Simulation summary

With HSE06 (partly with r²SCAN force constants) + T-matrix and Boltzmann transport, we obtain for V on Si's site in 4H-SiC in P63mc (4H polytype, quasi-cubic (k) Si site, charge -1, 2 unpaired electrons, no free-carrier scattering, 1e20 defects/cm³) (remark: the same calculation in r2SCAN missed its lab check on dopants that give free carriers; the defect's scattering is probably a little low; leaves out scattering by the defect's spin or reorientation; from a small supercell, whose images affect the defect strongly) a phonon thermal conductivity normal to the c-axis at 300 K of 246 W/(m K) and a κ<sub>L</sub> ∥ c at 300 K of 210 W/(m K).
With HSE06 (partly with r²SCAN force constants) + T-matrix and Boltzmann transport, we obtain for substitutional N on the O site (N<sub>O</sub>) in β-gallium(III) oxide in No. 12 (threefold-coordinated O site with two tetrahedral Ga neighbors, +1 charge state, N displaced off-site, free-carrier scattering neglected, defect concentration 1×10²⁰ cm⁻³, directionally averaged) (remark: the same calculation in r2SCAN missed its lab check on dopants that give free carriers; the defect's scattering is probably a little low) a LTC at 300 K with the defect modelled solely by changes in interatomic force constants of 14.7 W/(m K).
Calculations on substitutional H on the O site (H<sub>O</sub>) in alpha-aluminum oxide (q = +1, defect density 1×10²⁰ cm⁻³, without phonon-carrier scattering, orientational average) with r²SCAN + T-matrix and Boltzmann transport (remark: this method missed its lab check on dopants that give free carriers; the defect's scattering is probably a little low) yield a κ<sub>L</sub> (300 K, boundary MFP 20 nm) of 12.2 W/(m K), a κ<sub>L</sub> (300 K, boundary MFP 100 nm) of 20.3 W/(m K) and a κ<sub>L</sub> (300 K, boundary MFP 1000 nm) of 30.2 W/(m K).
With HSE06 (partly with r²SCAN force constants) + T-matrix and Boltzmann transport, we obtain for Be on Zn's site in ZnInGaO4 in R3m (ordered model, neutral, 1e20 defects/cm³, averaged over directions) (remark: the same calculation in r2SCAN missed its lab check; the real, disordered material conducts heat much less well) a LTC at 300 K with the defect modelled solely by its mass difference ΔM of 23.8 W/(m K) and a LTC at 300 K with the defect modelled solely by changes in interatomic force constants of 23.6 W/(m K).